Simulation summary

Ac2HfN2S2 [I4/mmm] (-1.5% uniaxial strain along [001]) was studied in r²SCAN, where its hole mass (harmonic mean over directions) equals 0.384 m_e, its energy relative to the unstrained cell equals 2.473 meV/atom and its uniaxial stress, positive in tension equals -2.582 GPa.
Within optB88-vdW, Mg2SnSiN4 [I-42m] (at 3 GPa) is found to have a hole mass (harmonic mean over directions) of 1.401 m_e.
the yttrium zirconium selenide Y2Zr2Se7 [C2/m, no. 12] was studied in GGA-PBEsol, where its hole mass (harmonic mean over directions) equals 0.503 m_e.
Within LAK, Cs2NbO3F [I4mm] (on the lattice of Rb2NbO3F) is found to have a hole mass (harmonic mean over directions) of 1.669 m_e.
Within DFT-LDA, the scandium gallium fluoride Sc2GaF9 [P-3m1, no. 164] (-3.6% [0001] uniaxial strain, lateral dimensions fixed) (remark: doubtful) is found to have a hole mass (harmonic mean over directions) of 2.911 m_e.
Within r2SCAN+rVV10, delafossite CuInO2 [R-3m] (+1.12% shear strain between [0001] and [11-20]) (remark: doubtful) is found to have a hole mass (harmonic mean over directions) of 3.130 m_e.
the lithium hafnium bromide Li2HfBr6 [P-31m, no. 162] was studied in DFT-LDA, where its hole mass (harmonic mean over directions) equals 0.893 m_e.
Within GGA-PBEsol, LaYCN2O2 [P3m1, no. 156] (remark: doubtful) is found to have a hole mass (harmonic mean over directions) of 1.817 m_e.